r2SCAN+rVV10 predicts that a surface N atom (bonded to 4 Al; 0.1 Å below the adsorbate-free surface's top heavy atom) beside reacted TaCl5 (split into Cl4Ta (on Al and N) and Cl (on Al)) on bare (10-10) face of AlN (areal coverage of 1.08 per square nanometer) (remark: other products may be lower) has a shortest N-Al bond distance of 1.87 Å and a longest N–Al bond of 1.90 Å.
r2SCAN ΔSCF on r2SCAN+rVV10 geometries gives a C atom (in C2H6In; bonded to 3 H and In; one of 2 alike) of the adsorbed product of the step O-H* + InMe3 → O-InMe2* + CH4 on GaAs(110) with one OH on each surface Ga atom and one H on each surface As atom (areal coverage of 0.74 per square nanometer) (remark: its lab check passed, but had no case like this; the surface is metastable, as it has a lower form; the product may have lower forms) a C 1s BE (vs. E_vac of the adsorbate-free surface, one-point calibration to experiment) of 288.22 eV.
r2SCAN predicts that an O atom (bonded to 4 In at 2.03 to 2.28 Å) in amorphous In-Ga-O with In:Ga = 3:1 (defect-free, melt-quenched sample 7) (remark: such values missed their lab check; a learned potential made the glass; the sign means little, as η is near 1) has a ¹⁷O QCC (C_Q) of -1.45 MHz and an electric field gradient asymmetry parameter of 0.96.
HSE06 + transition-state theory with r2SCAN prefactors predicts that interstitial H in a non-crystalline In-Sn-Zn mixed oxide (In:Sn:Zn = 1:1:1 by moles of metal) (150-atom supercell, sample 2) (remark: a learned potential made the glass; the activation energy is too high, to judge by measurements on In-Ga-Zn oxides) has an activation energy E_a for diffusion of the defect with charge +1 between 100 and 400 °C of 1.28 eV and a log10 of the Arrhenius prefactor of the diffusivity in cm²/s for charge +1 between 100 and 400 °C of -2.6.
transition-state theory with Eckart tunneling on ωB97M-V//ωB97X-D3(BJ) gives the gas-phase formation of PH2SiCl3 and H2 from SiHCl3 and PH3 by protonolysis (remark: this method missed its lab check on rates) a log₁₀ of the rate coefficient in cm³ molecule⁻¹ s⁻¹ at 100 °C in the high-pressure limit of -46.3, a log₁₀ of the rate coefficient in cm³ molecule⁻¹ s⁻¹ at 200 °C in the high-pressure limit of -39.7, a log₁₀ of the rate coefficient in cm³ molecule⁻¹ s⁻¹ at 300 °C in the high-pressure limit of -35.1 and a log₁₀ of the rate coefficient in cm³ molecule⁻¹ s⁻¹ at 400 °C in the high-pressure limit of -31.9.
r2SCAN+rVV10//rev-vdW-DF2 predicts that the reaction SiH3Cl* → SiH2Cl* + H* on Si-terminated C54-TiSi2(111) precovered with 1.7 C6H6 per nm² (1.82 nm² cell) (remark: the same calculation in rev-vdW-DF2 missed its lab check on clean surfaces' barriers; a pose with a barely broken bond is lower; an adsorbed state may be short-lived) has a forward barrier E_a,fwd, referenced to the adsorbed reactant of 0.06 eV.
HSE06 predicts that an Al dangling bond (backed by three N) with Ge in place of the Al near the interface of Si3N4 on the polar faces of Al0.25Ga0.75N (0.7 Å into the Al0.25Ga0.75N from interface 1, the metal face, (0001), of Al0.25Ga0.75N against Si3N4) (remark: one site in one model) has a total spin magnetic moment (q = 0) of 0.00 μB, a d_min of the Ge atom (bond to N, q = 0) of 2.028 Å and a q_IAO(Ge), charge state 0 of 0.59 e.
RPBE predicts that Al substituting for Si at the coincidence interface of Si-terminated CoSi2(111) with bcc Ta(110) (one solute atom per 1.22 nm², matched at 5:8 surface cells, rotated by 24.7°, Ta strained by 0.5% and -1.5%) (remark: not checked against measurements; an idealized interface, with no sites tried inside the Ta) has an E_seg at the most stable segregation site, relative to a substitutional site in bulk CoSi2 (negative if bound) of -0.31 eV.
HISS gives C on Si's site near the interface of SiO2 on 4H-SiC(11-20) (2.0 Å into the amorphous SiO2 from interface 2, at a site bonded to 1 C + 3 O) (remark: one site in one model; one charge is only metastable; includes a wider rearrangement of the stack; its depth differs with its charge; the same calculation in HSE06 missed its lab check) a thermodynamic charge-state transition energy (+2/+1) measured from the valence band top of 4H-SiC of -0.15 eV.
r2SCAN predicts that Ge replacing La in A-type La2O3 (net spin moment: 0 μB for charge -1, 1 μB for charge -2) (remark: one charge is never the lowest (negative U); such values missed their lab check) has a reorganisation energy λ for q = -1, starting at the q = -2 equilibrium geometry of 1.89 eV.
HSE06 predicts that Sb on Sn's site next to Zn on Sn's site in rutile SnO2 in P42/mnm (charge +1, spin 1, about C1 symmetry, nucleus: Zn with 5 O at 1.95 to 2.22 Å, part of the defect, 2.29 Å from the atom with the most spin) (remark: the isotropic part lacks core polarization) has an a_iso(⁶⁷Zn) of -6.05 MHz and a ⁶⁷Zn anisotropic hyperfine constant b (A∥ = a + 2b) of 0.33 MHz.
r2SCAN gives an O atom (bonded to 2 In and 2 Zn; 2.83 Å from the defect) at an O vacancy with one H 3.8 Å away (charge -1; as H on metal; the missing O was bonded to 3 In and 1 Zn; the metals nearest to the vacant site are Zn at 1.8 Å, In at 1.8 Å, In at 2.2 Å, Zn at 2.9 Å and In at 3.2 Å) in amorphous In-Zn-O with In:Zn = 2:1 (remark: not checked against measurements; a learned potential made the glass; it may ionize in a larger cell; metals trap two of the electrons, and in HSE06 such forms are almost never as stable as charge +1; without the cell's charged background, about 0.2 eV higher per unit of positive charge; with the core hole its sign may differ) an O 1s XPS binding energy shift (initial-state approximation) referenced to the mean of all O sites in the defect-free film of 0.51 eV and an O 1s binding energy shift without final-state effects, relative to the same atom in the absence of the defect of 0.18 eV.
r2SCAN+rVV10//rev-vdW-DF2 gives MoO2Cl2* dissociation into MoO2Cl* and Cl* on Si-terminated Mo3Si(110) with 11.8 preadsorbed O atoms per nm² (lateral cell area: 1.35 nm²) (remark: the same calculation in rev-vdW-DF2 missed its lab check on clean surfaces' barriers; the surface itself rearranges; the layer rearranges into a higher form than its reference, and a lower one may exist; it may split as it lands; the layer has a lower arrangement that the search missed) a forward barrier E_a,fwd, referenced to the adsorbed reactant of 0.39 eV.
LAK ΔSCF on r2SCAN geometries gives a Zn atom (neighbours O at 1.89, 1.95 and 1.95 Å; H at 1.61 Å; nearest metal In at 2.88 Å; 1.61 Å from the defect) at an O vacancy holding one H (charge -1; as H on metal; the missing O was bonded to 1 In, 1 Ga and 2 Zn; nearest metals In at 1.6 Å, Ga at 1.6 Å, Zn at 2.5 Å, Ga at 2.9 Å and Zn at 2.9 Å) in amorphous In-Ga-Zn oxide (In:Ga:Zn = 1:1:2) (remark: not checked against measurements; a learned potential made the glass; metals trap two of the electrons, and in HSE06 such forms are almost never as stable as charge +1; without the cell's charged background, about 0.2 eV higher per unit of positive charge) a Zn 2p binding energy relative to the average for zinc in the defect-free film of -0.61 eV.
ωB97M-V//ωB97X-D3(BJ) predicts that the gas-phase dissociation MnCp(CO)(SMe2)⁻ (in loosely held pieces) → MnCp(CO)⁻ + Me2S (remark: not checked against measurements; a ground state's spin is unsure; spin-contaminated) has a ΔE_diss(0 K) of 0.40 eV.
LAK ΔSCF on r2SCAN geometries gives a Zn atom (with a share of the trapped electrons; neighbours O at 2.00, 2.08 and 2.18 Å; nearest metal Zn at 2.53 Å; 1.83 Å from the defect) at an O vacancy holding one H (charge -1; as H on metal; the missing O was bonded to 4 Zn; nearest metals Zn at 1.7 Å, Zn at 1.8 Å, Zn at 1.9 Å, Zn at 2.1 Å and Zn at 3.2 Å) in amorphous In-Zn-O with In:Zn = 1:5 (remark: not checked against measurements; a learned potential made the glass; it may ionize in a larger cell; metals trap two of the electrons, and in HSE06 such forms are almost never as stable as charge +1; without the cell's charged background, about 0.2 eV higher per unit of positive charge) a Zn 2p binding energy relative to the average for zinc in the defect-free film of -0.38 eV.
G0W0@ωB97X-D3(BJ)//ωB97X-D3(BJ) gives gaseous Mo(C2Me2)(CO)5 (name: (2-butyne)pentacarbonylmolybdenum) (remark: not checked against measurements) a binding energy of the occupied level numbered 1 from the HOMO, degenerate sets counted once of 7.4 eV, a binding energy of the occupied level numbered 2 from the HOMO, degenerate sets counted once of 7.9 eV, a binding energy of the occupied level numbered 3 from the HOMO, degenerate sets counted once of 10.8 eV, a binding energy of the occupied level numbered 4 from the HOMO, degenerate sets counted once of 13.4 eV, a binding energy of the occupied level numbered 5 from the HOMO, degenerate sets counted once of 14.1 eV and a binding energy of the occupied level numbered 6 from the HOMO, degenerate sets counted once of 14.9 eV.
r2SCAN+rVV10 predicts that the reaction B-N + HBr → B-Br + H-N of one molecule with one B-N bond in sp²-bonded amorphous BN (at a typical 1.44 Å bond making B–N–B angles of 110° and 119°, target B bonded to 3 N, leaving N to 3 B) (remark: not checked against measurements; the glass is a bond-switching model) has a pre-reactive complex energy relative to the separated reactants (free molecule and empty glass) of 0.48 eV.
PBE0-D3(BJ)//ωB97X-D3(BJ) predicts that the gas-phase silylation MoOCl3 + Si2Cl6 → MoO(SiCl3)Cl2 + SiCl4 (remark: not checked against measurements) has a doublet TS enthalpy relative to isolated reactants (T = 298 K) of 155.5 kJ/mol.
PBEsol ΔSCF on r2SCAN+rVV10 geometries gives a Zn atom (in C2H5Zn; bonded to C, and to 3 Co of the surface) of the adsorbed product of the step ZnEt2 → ZnEt* + Et* on clean Co(0001) surface (areal coverage of 1.19 per square nanometer) (remark: its lab check passed, but had no case like this; its calibration, in a metal, may not carry over; the product may have lower forms) a Zn 2p3/2 core-level binding energy relative to E_F (calibrated against one experimental peak) of 1021.09 eV.
TASK gives defect complex of an oxygen vacancy and an added hydrogen atom near the a-HfO2/a-SiO2 heterointerface (5.5 angstroms inside the HfO2 (amorphous) from interface 1) (remark: one site in one model; the passivant doesn't stay bonded at the defect; the same calculation in HSE06 missed its lab check) a +3/+1 CTL referenced to the VBM of amorphous HfO2 of 2.28 eV.
r2SCAN gives chlorine displaced off-center from the platinum lattice site in PtSi in Pnma (remark: not checked against measurements; the crystal distorts easily, so it may depend on the cell) a formation energy relative to the most stable Cl site in the extreme Pt-rich limit, where a native defect has zero formation energy of 0.96 eV and an E_f − E_f,min for Cl sites at mid-range chemical potentials of 0.40 eV.
r2SCAN gives an O atom (bonded to 4 Zn; 4.00 Å from the defect) at interstitial H (charge +1; as a hydroxyl; nearest metals Zn at 2.4 Å, Zn at 2.6 Å, Zn at 3.1 Å, Ga at 3.1 Å and Zn at 3.1 Å) in amorphous Ga-Zn oxide (Ga:Zn = 1:5) (remark: not checked against measurements; a learned potential made the glass; without the cell's charged background, about 0.2 eV higher per unit of positive charge; with the core hole its sign may differ) an O 1s XPS binding energy shift (initial-state approximation) referenced to the mean of all O sites in the defect-free film of 0.05 eV and an O 1s binding energy shift without final-state effects, relative to the same atom in the absence of the defect of 0.12 eV.
RPBE on r2SCAN geometries gives Li migration by the interstitial mechanism in RuSi in Pm-3m (remark: not checked against measurements) a migration barrier in all three dimensions of 0.39 eV, a formation energy of the highest transition state for Li migration, referenced to bulk Li of 5.18 eV, an E_int − E_min, with E_int for the true interstitial and E_min for the lowest-energy form, on a host site of 0.34 eV and an interstitial migration energy E_m along a path that never takes a substitutional site of 0.19 eV.
B2GP-PLYP-D3(BJ)//ωB97X-D3(BJ) predicts that the gas-phase dissociation SeMe(NiPr2) → SeMe + NiPr2 (remark: not checked against measurements) has a bond dissociation energy at 0 K of 1.97 eV.
HSE06 on r2SCAN geometries gives a Zn atom (bonded to 4 O; 3.96 Å from the defect) at an O vacancy (charge +2; the missing O was bonded to 1 In, 1 Ga and 1 Zn; nearest metals Zn at 2.5 Å, In at 2.8 Å, Ga at 2.9 Å, Ga at 3.2 Å and Zn at 3.3 Å) in In-Ga-Zn oxide (amorphous, 1:2:1 metal atomic ratio) (remark: such values missed their lab check; a learned potential made the glass) a zinc-67 quadrupolar coupling C_Q of 27.7 MHz.
r2SCAN ΔSCF gives a pair made of substitutional B and substitutional Be in diamond (C) (charge -1, atom: B with 3 C at 1.53 Å and 1 Be at 2.02 Å, part of the defect) (remark: such values missed their lab check, which had only other elements; one k-point can split like atoms by about 0.3 eV) an initial-state term of ΔE_B(B 1s) (reference: B on the C site, defect charge -1) of 2.06 eV.
HSE06 gives Sr on Hf's site next to W on Hf's site in HfZrO4 in Pc (polar orthorhombic phase, Hf and Zr in alternate (001) planes, charge +1, spin 1/2, about C1 symmetry, nucleus: Hf with 7 O at 2.03 to 2.27 Å, 2.08 Å from the atom with the most spin) (remark: this charge is never the stable one; the isotropic part lacks core polarization) a ¹⁷⁷Hf isotropic hyperfine parameter a_iso of -25.8 MHz and a ¹⁷⁷Hf anisotropic hyperfine parameter b (A∥ = a + 2b) of -0.82 MHz.
ωB97M-V/SMD//B3LYP-D4 gives the transition state in the aqueous cleavage of the Al-N bond of Al(OH)2(H2O)-NHAl(OH)2(H2O) (a cluster model of AlN) by HCl (3 further explicit waters, etchant at 1 mol/L, its parts already together, direct path with no adduct; at this point: Al-Cl forms and Al-N breaks) a WBI of the Al–N bond to the leaving group of 0.09, an IAO partial charge of the central Al of 1.37 e, a net atomic charge of the leaving N from IAO population analysis of -1.08 e and a Wiberg bond index (WBI) for the incipient Al–Cl bond of 0.72.
optB86b-vdW on r2SCAN geometries predicts that vacancy-mediated Cr diffusion in AlRh in Pm-3m (substitutional on the Al site, paired with V_Al) (remark: not checked against measurements) has a solute–vacancy binding enthalpy at 0 K (positive when the pair is bound) of -0.05 eV.
HSE06 predicts that a pair made of Lu replacing Hf and Ti replacing Hf in baddeleyite-type HfO2 (charge +1, spin 1, about C1 symmetry, nucleus: Ti with 7 O at 1.82 to 2.22 Å, part of the defect, 2.08 Å from the atom with the most spin) has a net unpaired spin inside the atomic Voronoi polyhedron of -0.035 electrons, a net s-electron spin within the atom's projector augmented-wave sphere of -0.002 electrons, a p-orbital spin population in the atom's PAW sphere of -0.003 electrons and a d-orbital spin population in the atom's PAW sphere of -0.034 electrons.
RPBE + harmonic transition-state theory on rescaled rev-vdW-DF2 geometries and vibrations predicts that the outward N diffusion step at the Ti5Si3(0001) surface terminated by Si and Ti (surface coverage of 4.2 N atoms per nm², 2 per supercell, most weakly adsorbed atom going from its most favorable site no deeper than 2.15 Å to its most favorable surface site, the rest left on the surface) (remark: not checked against measurements; a whole plane shifted sideways, so it may depend on the slab's size; a lower route may have been missed; rough, as the saddle is mainly a motion of other atoms) has a log₁₀(k/s⁻¹) at 200 °C of -19.3, a log₁₀(k/s⁻¹) at 300 °C of -13.7 and a log₁₀(k/s⁻¹) at 400 °C of -9.7.